First-principles data

[RPBE] titania, (110)-oriented slab, about 8 Å thick, with S for the outermost O (remark: doubtful): density of states within about 0.2 eV of the Fermi level = 0.267 states/eV per atom
[GGA-PBEsol] PdAu2 [I4/mmm], (001) surface, 17.8 Å film: density of states within about 0.2 eV of the Fermi level = 0.444 states/eV per atom
[GGA-PBE] hexagonal Sc2Pb (10-10) [P63/mmc, #194], 4.4 Å film: density of states within about 0.2 eV of the Fermi level = 1.533 states/eV per atom
[GGA-PBE] ZrC, (110) film, about 8 Å thick, with Hf for the outermost Zr: density of states within about 0.2 eV of the Fermi level = 0.477 states/eV per atom
[DFT-LDA] cubic Zr3Al [Pm-3m, #221]: density of states within about 0.2 eV of the Fermi level = 0.725 states/eV per atom, mean Fermi velocity = 3.411 10⁵ m/s
[GGA-PBE] VTiCN [R3m], (11-20) surface, 8.8 Å film: density of states within about 0.2 eV of the Fermi level = 0.417 states/eV per atom
[DFT-LDA] ruthenium metal: density of states within about 0.2 eV of the Fermi level = 0.776 states/eV per atom
[GGA-PBEsol] hexagonal TaVN2 (11-20) [P-6m2, #187], 5.7 Å film: density of states within about 0.2 eV of the Fermi level = 0.738 states/eV per atom
[PW91] tetragonal CrAu4 (110) [I4/m, #87], 4.6 Å film: density of states within about 0.2 eV of the Fermi level = 0.552 states/eV per atom, spin polarisation near the Fermi level = 46.99 %, largest spin moment on one atom = 3.648 μB
[MS2] FeSi-type PtAl (remark: doubtful): density of states within about 0.2 eV of the Fermi level = 0.180 states/eV per atom
[GGA-PBEsol] V2AlC MAX phase [P63/mmc], (10-10) surface, 7.5 Å film: density of states within about 0.2 eV of the Fermi level = 0.889 states/eV per atom
[GGA-PBE] B2 ruthenium monoaluminide (110), 8.5 Å film: density of states within about 0.2 eV of the Fermi level = 0.875 states/eV per atom
[GGA-PBE] NiIn2 [I4/mcm], (101) surface, 8.4 Å film (remark: doubtful): density of states within about 0.2 eV of the Fermi level = 0.556 states/eV per atom
[GGA-PBE] vanadium(IV) oxide, (100)-oriented slab, about 9 Å thick, with Se for the outermost O: density of states within about 0.2 eV of the Fermi level = 0.461 states/eV per atom, spin polarisation near the Fermi level = 71.69 %, largest spin moment on one atom = 1.143 μB
[r²SCAN] monoclinic NbSn2S4Se2 [Cm, #8], two-dimensional crystal, 2 layers: density of states within about 0.2 eV of the Fermi level = 0.212 states/eV per atom
[PBE+D3(BJ)] tetragonal CdSnS2 (110) [P4/mmm, #123], 11.1 Å film: density of states within about 0.2 eV of the Fermi level = 0.144 states/eV per atom